Simulation summary

When CaMg2O8P2 [P-3] is calculated with DD-r2SCANH, the computed band gap is 9.3 eV.
When Cl3H3S3TiZr2 [Cm] is calculated with HSE06+D3(BJ), the computed band gap is 2.4 eV.